First-principles data

| Compound | System | Theory | Calculated Eg [eV] |
|---|---|---|---|
| Ni3 Rh2 | (0001) surface slab, roughly 10 Å in thickness, a {111} face of the cubic parent, outermost nickel substituted with platinum | HSE06 | 0.00 |